First-principles data

crystal & symmetry & functional & remark & energy of mixing ΔE_mix (reference states: AlP and BP, both in space group F-43m) [meV atom⁻¹] \\
\hline
AlB3P4 & P-43m & PET-OMat-S (machine-learned potential) & - & 255.5 \\
AlBP2 & P-4m2 & PBEsol & doubtful: the cell and its end members may not have kept one structure & 259.8 \\
Al3BP4 & P-43m & PBEsol & - & 158.9 \\